First-principles data

Bi4B6O15 in C2/c by the study of doping limits (r2SCAN, against HSE06's band edges) → EC − EF at the n-type doping limit 1.48 eV